Calculated properties

Q: What does the RPA on the rivals' mixture (on r²SCAN's orbitals) give for SrS2 (space group I4/mcm)?
A: The energy relative to the competing phase assemblage in the random-phase approximation is -10 meV atom⁻¹.

Task: estimate the the RPA on the rivals' mixture (on r²SCAN's orbitals) result for MoTaN (space group P4/nmm).
Answer: energy relative to the competing phase assemblage in the random-phase approximation 7 meV atom⁻¹

Q: What does the RPA on the rivals' mixture (on r²SCAN's orbitals) give for MoTiB (space group Cmcm)?
A: The energy relative to the competing phase assemblage in the random-phase approximation is -5 meV atom⁻¹.

Q: What does the RPA on the rivals' mixture (on r²SCAN's orbitals) give for Sr4Ba3O7 (space group R-3m)?
A: The energy relative to the competing phase assemblage in the random-phase approximation is 25 meV atom⁻¹.

Task: estimate the the RPA on the rivals' mixture (on r²SCAN's orbitals) result for BeZnO2 (space group I-42d).
Answer: energy relative to the competing phase assemblage in the random-phase approximation 51 meV atom⁻¹

Task: estimate the the RPA on the rivals' mixture (on r²SCAN's orbitals) result for OsCa2H6 (space group Fm-3m).
Answer: energy relative to the competing phase assemblage in the random-phase approximation -194 meV atom⁻¹